Simulation summary

Q: What does r2SCAN+rVV10 give for an inhibitor layer of butyl(dimethylamino)dimethylsilane (bound by SiMe2(nBu)(NMe2) + H* → SiC6H15* + C2H7N) on amorphous HfO2 with 6.7 OH per nm² (1.19 nm² cell, 0.8 molecules per nm²) (remark: one patch of a glass that a learned potential made)?
A: The highest occupied level of the slab relative to vacuum is -5.74 eV and the E_CBM − E_vac of the slab is -1.45 eV.

Q: What does r2SCAN+rVV10 give for low-cristobalite SiO2(101) carrying 4.9 surface-bound OCH3 species per nm² (A = 1.63 nm² per cell)?
A: The highest occupied level of the slab relative to vacuum is -6.72 eV and the E_CBM − E_vac of the slab is -0.47 eV.

Task: estimate the r2SCAN+rVV10 result for the etch step (*Si)(*SiH)2SiH + H2O(g) → (*Si)(*SiH)2Si(OH) + H2(g) (H2O replacing H) on slab of Si(110) whose top-layer atoms are each capped with one H (simulation cell of 1.25 nm²) (remark: its k-points omit Γ, so the gap may be too wide).
Answer: energy of the highest occupied state of the initial slab, referenced to vacuum -5.31 eV, E_LUMO − E_vac of the slab before reaction -3.23 eV and vacuum-aligned highest occupied level of the product slab, free of gaseous products -5.38 eV

Task: estimate the r2SCAN+rVV10 result for the etch step (*N)2HfF2 + HF(g) + H2O(g) → (*N)HfF3 + *NH + H2O(g) (HF breaking the Hf-N back bond, with H2O as the proton's relay; once the site has reacted with 1 HF; Hf in place of the reacting Si atom; the site also has a dative bond to *NH; the site also has a dative bond to *NH2) on β-Si3N4(0001) with 6.0 × 10¹⁴ NH2/cm² and 6.0 × 10¹⁴ NH/cm² (simulation cell of 1.50 nm²).
Answer: energy of the highest occupied state of the initial slab, referenced to vacuum -4.73 eV and E_LUMO − E_vac of the slab before reaction -0.75 eV